Simulation summary

r²SCAN predicts that HfNi₉Si₂ [P4/mmm, No. 123] has an average QTAIM atomic volume of Hf of 11.6 Å^3, an average QTAIM atomic volume of Ni of 11.1 Å^3 and an average QTAIM atomic volume of Si of 11.0 Å^3.
r²SCAN predicts that Zr₂Cu₂P₃ [C2/m, No. 12] has an average QTAIM atomic volume of Zr of 13.5 Å^3, an average QTAIM atomic volume of Cu of 12.0 Å^3 and an average QTAIM atomic volume of P of 20.1 Å^3.
r2SCAN+rVV10 gives Fr₄AlSbCl₁₂ [P4/mmm, No. 123] an average QTAIM atomic volume of Fr of 39.5 Å^3, an average QTAIM atomic volume of Al of 4.3 Å^3, an average QTAIM atomic volume of Sb of 12.2 Å^3 and an average QTAIM atomic volume of Cl of 31.3 Å^3.
r²SCAN gives YbFe2Ge2 [I4/mmm] an average QTAIM atomic volume of Yb of 15.4 Å^3, an average QTAIM atomic volume of Fe of 13.6 Å^3 and an average QTAIM atomic volume of Ge of 20.1 Å^3.